* silicon vacancy close to the interface between a SiO2 overlayer and 4H-SiC(1-100), 4H-SiC region, 5.6 Å from interface no. 2, 4 C in the site's first coordination shell: HSE (remark: one site in one model) net spin polarization N↑ − N↓ in charge state -3 1 μB, R_min(C-C) across the vacancy (charge -3) 3.30 Å, largest atomic Hirshfeld spin population, on C, charge state -3 0.56 μB
* an extra La atom in amorphous Si4O5N2, charge 0, mean over cells' lowest sites: r²SCAN (remark: a learned potential made the glass) total spin moment of the cell 1 μB